DFT results

Chevrel-phase SmMo6S8 / r2SCAN / Mo–S nearest-neighbor distance 2.40 angstrom / Sm–S nearest-neighbor distance 2.76 angstrom
AgCuSnTe3 [P21/m] / r2SCAN+rVV10 / closest Cu–Cu contact distance 2.51 angstrom / Cu–Te nearest-neighbor distance 2.58 angstrom / Ag–Te nearest-neighbor distance 2.87 angstrom / Cu–Sn nearest-neighbor distance 2.98 angstrom
GdRu2P2 [I4/mmm] / r2SCAN / Ru–P nearest-neighbor distance 2.34 angstrom / Gd–P nearest-neighbor distance 3.11 angstrom
BaS3 (barium trisulfide) [P21212] / r2SCAN+rVV10 / closest S–S contact distance 2.09 angstrom / Ba–S nearest-neighbor distance 3.19 angstrom